Computed values

Task: estimate the r2SCAN meta-GGA result for Ti4Ru3Rh [Pmmm].
Answer: interband ε2 (0.5 eV) 45, interband ε2 (0.75 eV) 36, interband ε2 (1 eV) 26, interband ε2 (1.25 eV) 24, interband ε2 (1.5 eV) 24 and interband ε2 (2 eV) 29

Task: estimate the r2SCAN meta-GGA result for HfMnNi6 [P4/mmm].
Answer: sizes of spin moments (with spin-orbit coupling, Mn) 3.70 μB and net spin moment (with spin-orbit coupling) 5.75 μB per formula unit

Q: What does r2SCAN meta-GGA give for TiNbPd2 [P4/mmm]?
A: The field gradient Vzz (Ti) is 0.38 ×10²¹ V/m², the field gradient's asymmetry (Ti) is 0.00, the quadrupole coupling size (Ti) is 2.24 MHz, the highest NQR line (Ti) is 0.480 MHz, the field gradient Vzz (Nb) is -1.65 ×10²¹ V/m² and the field gradient's asymmetry (Nb) is 0.00.

Q: What does HSE06 hybrid DFT give for TlZrF5 [P2_1/c]?
A: The theoretical least direct gap is 5.99 eV, the theoretical band gap with spin-orbit coupling is 5.68 eV and the theoretical least direct gap with spin-orbit coupling is 5.75 eV.

Task: estimate the r²SCAN+rVV10 result for SrBr2 [P4/n].
Answer: theoretical least direct gap 5.05 eV

Task: estimate the r2SCAN meta-GGA result for Sr2Ga2Al [C2/m].
Answer: electrons per atom (filled shells, Ga 4s) 1.3, band centre from the Fermi level (filled shells, Ga 4s) -5.90 eV, electrons per atom (filled shells, Ga 4p) 2.7, band centre from the Fermi level (filled shells, Ga 4p) -1.67 eV, electrons per atom (filled shells, Al 3p) 2.4 and band centre from the Fermi level (filled shells, Al 3p) -2.54 eV

Task: estimate the r²SCAN shifted to the HSE06 gap result for rutile SnO2.
Answer: onset of direct absorption at 1 per μm 3.62 eV, theoretical onset above band gap 0.78 eV, onset of direct absorption at 10 per μm 4.84 eV, direct absorption at 589 nm 0.00 per μm and efficiency of an ideal solar cell 0.5 μm thick by direct absorption 0.7 %

Q: What does r2SCAN meta-GGA give for Hf2ZrPd3 [P4/mmm]?
A: The resistivity times mean free path along worst axis is 27.7 ×10⁻¹⁶ Ω m² and the spin polarisation of current is -1 %.

Q: What does r2SCAN meta-GGA give for V2Se3 [C2/c]?
A: The field gradient Vzz (V) is -3.45 ×10²¹ V/m², the field gradient's asymmetry (V) is 0.52, the quadrupole coupling size (V) is 4.34 MHz and the highest NQR line (V) is 0.905 MHz.

Task: estimate the r2SCAN meta-GGA result for Y2HfO5 [P2_1/c].
Answer: volume 13.2 Å³/atom

Q: What does r2SCAN meta-GGA give for Mg4Pd5Zn [P4/mmm]?
A: The electrons per atom (filled shells, Pd 4d) is 9.6, the band centre from the Fermi level (filled shells, Pd 4d) is -3.32 eV, the electrons per atom (filled shells, Zn 3d) is 10 and the band centre from the Fermi level (filled shells, Zn 3d) is -7.45 eV.

Task: estimate the r²SCAN+rVV10 result for CsBiGeS4 [P21/c].
Answer: bulk modulus 21 GPa

Task: estimate the r2SCAN meta-GGA result for Mg3PdPt12 [P4/mmm].
Answer: theoretical band gap 0.00 eV

Q: What does r²SCAN+rVV10 give for FrSnP [P6_3mc]?
A: The hole mass (in the ab plane) is 0.94 m_e and the hole mass (along c) is 0.14 m_e.

Q: What does r2SCAN meta-GGA give for Ba2InSn6 [P-3m1]?
A: The nearest neighbours (Sn–Sn) is 3.04 Å, the nearest neighbours (In–Sn) is 3.15 Å and the nearest neighbours (Ba–Sn) is 3.65 Å.

Q: What does r2SCAN meta-GGA give for Na2Sc2PaS6 [C2/m]?
A: The electron density of states mass is 1.8 m_e, the effective density of conduction states at 300 K is 5.8e+19 per cm³, the distance to the next conduction band of its spin is 0.11 eV, the distance to the conduction bottom of the other spin is 0.09 eV, the hole mass is 25 m_e and the hole density of states mass is 9.4 m_e.